First-principles data

compound, symmetry, system, theory, remark, mean electron effective mass [electron masses]
ScAlO3, R32, -, DFT (PBEsol), doubtful, 1.81
ordered Hf0.5Zr0.5GeO4, C2/m, uniaxial strain ε = +0.5% along [010], DFT (PBE), -, 0.34
SnPtS4, P3m1, -, optB88-vdW, -, 0.55
HfSn2GeO8, Imm2, -, DFT (PBE), -, 0.25
MgZn2O3, P3m1, -, DFT (PBE), -, 0.21
ordered In0.5GaAl0.5O3, R3, biaxially strained by -1.2% in the (0001) plane, revTPSS, -, 0.24
La2Y2N3F3, Pm, uniaxial strain ε = -1.6% along [001], DFT (PBE), -, 0.59
chalcopyrite BeSiN2, -, -, DFT (PBEsol), -, 0.35
ordered W0.75Mo0.25Se1.5Te0.5, P3m1, biaxially strained by -0.75% in the (0001) plane, PBE+D3(BJ), -, 0.51
La5ScO9, P3m1, -, AM05, -, 1.76
ordered W0.5Mo0.5Se2, P-6m2, biaxially strained by +0.5% in the (0001) plane, PBE+D3(BJ), -, 0.51
ZrGe3O8, C222, at the lattice parameters of ZrTi3O8, WC, -, 0.35